Simulation summary

With rVV10, we obtain for GeH3Cl (Cmc21) an energy of formation of -0.2 eV/atom.
Calculations on Cu3Au-type ScIr<sub>3</sub> (at 2 GPa) with HSE06 hybrid DFT yield a density of states within about 0.2 eV of the Fermi level of 0.785 states/eV per atom, a mean Fermi velocity of 4.609 10⁵ m/s, a shear modulus (Hill average) of 150.5 GPa, a Young's modulus (Hill average) of 382.9 GPa, an elastic constant C11 of 408.9 GPa and an elastic constant C12 of 216.2 GPa.
Calculations on HfZr<sub>2</sub>NbS<sub>8</sub> (C222, #21) with DFT (PBEsol) yield a volume of 21 Å³/atom.
With vdW-DF-C09, we obtain for CaInAlF<sub>6</sub> (P312, #149) a volume of 17 Å³/atom.
With MACE-MPA-0 (machine-learned potential), we obtain for CsPbInCl<sub>6</sub> (P312, #149) (+0.75% biaxial strain in the (0001) plane) an energy relative to the unstrained cell of 0.379 meV/atom and a mean in-plane stress, positive in tension of 0.201 GPa.
With vdW-DF2, we obtain for InCr5S8 (C2/m) a largest spin moment on one atom of 2.816 μB.
Calculations on Pb<sub>3</sub>Zn<sub>3</sub>S<sub>4</sub>Te<sub>2</sub> (P3m1, #156) with DFT (PBEsol) yield a volume of 28 Å³/atom.
With optB88-vdW, we obtain for PtPdNi<sub>2</sub>SiGe<sub>3</sub> (Pm, #6) (-2.4% uniaxial strain along [001], other dimensions held) a density of states within about 0.2 eV of the Fermi level of 0.327 states/eV per atom, an energy relative to the unstrained cell of 4.898 meV/atom and a uniaxial stress, positive in tension of -4.574 GPa.
With DFT-LDA, we obtain for TiAuAl (P6<sub>3</sub>/mmc, #194) (-0.75% biaxial strain in the (10-10) plane) a density of states within about 0.2 eV of the Fermi level of 0.925 states/eV per atom.
Calculations on Ta<sub>3</sub>In<sub>2</sub>S<sub>6</sub> (R32, #155) with sX-LDA yield a density of states within about 0.4 eV of the Fermi level of 0.236 states/eV per atom.
With HSE06 hybrid DFT, we obtain for MnAl<sub>2</sub>TiO<sub>6</sub> (R3, #146) (+1% biaxial strain in the (0001) plane) (remark: not the ground state) a volume of 10 Å³/atom.
Calculations on Ag<sub>2</sub>Bi<sub>2</sub>ZrO<sub>4</sub>Se<sub>2</sub> (I4/mmm, #139) (+0.75% biaxial strain in the (001) plane) with HSE06 hybrid DFT (remark: doubtful) yield an extinction coefficient at 589 nm of 0.192.
With DFT (PBEsol), we obtain for MgGeSe<sub>2</sub> (P4/mmm, #123) a shear modulus (Hill average) of 43.59 GPa, a Young's modulus (Hill average) of 107.2 GPa, an elastic constant C11 of 123.9 GPa, an elastic constant C12 of 54.15 GPa, an elastic constant C13 of 19.98 GPa and an elastic constant C33 of 160.3 GPa.
With HSEsol, we obtain for MgZnSnAl<sub>2</sub> (I4mm, #107) a density of states within about 0.2 eV of the Fermi level of 0.313 states/eV per atom.
With BEEF-vdW, we obtain for La<sub>2</sub>RhIn<sub>4</sub>Ge<sub>2</sub> (I4/mmm, #139) (remark: doubtful: it includes the strain energy of another functional's geometry) an energy of formation of -0.5 eV/atom.
With DFT-LDA, we obtain for Nb<sub>2</sub>WMo<sub>4</sub> (Fmm2, #42) a theoretical band gap of 0.0 eV.
Calculations on Ca<sub>2</sub>BiInS<sub>5</sub> (Cmc2<sub>1</sub>, #36) (at 2 GPa) with r2SCAN meta-GGA yield a hole mass (harmonic mean over directions) of 0.619 m_e.
Calculations on HfZr<sub>3</sub>VO<sub>10</sub> (R3m, #160) with DFT (PBEsol) yield an energy of formation of -3.2 eV/atom.
With HSE06 hybrid DFT, we obtain for CaZrWO<sub>6</sub> (P312, #149) a volume of 14 Å³/atom.
Calculations on Mn5Fe2Pd7 (P4/mmm) (on the lattice of Mn5Fe2Ni7) with DFT (PBEsol) yield a net moment of 1.9 μB/atom.
With r2SCAN meta-GGA, we obtain for Hf<sub>3</sub>Zr<sub>3</sub>NiSb<sub>2</sub> (P-62m, #189) a volume of 21 Å³/atom.
With r2SCAN meta-GGA, we obtain for Mo<sub>3</sub>Au<sub>5</sub> (Pmm2, #25) (on the lattice of Mo3Pd5) a mean distance to the nearest neighbour of 2.664 Å and a mean distance from the Au site to its 12 nearest neighbours of 2.791 Å.
With rVV10, we obtain for C<sub>6</sub>HF<sub>5</sub>O (Cc, #9) (-2% uniaxial strain along [100]) (remark: doubtful) a hole mass (harmonic mean over directions) of 6.405 m_e.
Calculations on C<sub>2</sub>H<sub>10</sub>BN (P2<sub>1</sub>/c, #14) with rVV10 yield a volume of 8 Å³/atom.
With HSE06 hybrid DFT, we obtain for Ti5Mg3 (Cmmm) a density of states within about 0.2 eV of the Fermi level of 0.922 states/eV per atom.
With HSE06 hybrid DFT, we obtain for Pb<sub>7</sub>STe<sub>6</sub> (R-3m, #166) (remark: doubtful: it includes the strain energy of another functional's geometry) an energy of formation of -0.5 eV/atom.
With HSE06 hybrid DFT, we obtain for Mg<sub>4</sub>Pd<sub>3</sub>Cd (R-3m, #166) an energy of formation of -0.7 eV/atom.
With PET-MAD-S 1.6 (machine-learned potential), we obtain for TiAgAl<sub>3</sub> (P3m1, #156) (at 15 GPa) a volume of 16 Å³/atom.
With DFT-LDA, we obtain for C<sub>6</sub>H<sub>8</sub>Ga<sub>2</sub>O<sub>4</sub> (P-1, #2) (remark: doubtful: it includes the strain energy of another functional's geometry) an energy of formation of -0.7 eV/atom.
Calculations on Ta3C (Cmcm) with DFT (PBEsol) yield an energy of formation of -0.1 eV/atom.
Calculations on Ni<sub>2</sub>Cu (P-3m1, #164) (+1.5% biaxial strain in the (0001) plane) with AM05 yield a density of states within about 0.2 eV of the Fermi level of 1.411 states/eV per atom, a mean Fermi velocity of 2.368 10⁵ m/s, a spin polarisation near the Fermi level of -68.44 %, a largest spin moment on one atom of 0.441 μB, an energy relative to the unstrained cell of 7.766 meV/atom and a mean in-plane stress, positive in tension of 6.736 GPa.
With HSE06 hybrid DFT, we obtain for Cu3K2RbAs2 (R-3m, No. 166) a theoretical smallest direct gap of 2.028 eV, a shear modulus (Hill average) of 12.44 GPa, a Young's modulus (Hill average) of 31.90 GPa, an elastic constant C11 of 40.41 GPa, an elastic constant C12 of 11.60 GPa and an elastic constant C13 of 17.89 GPa.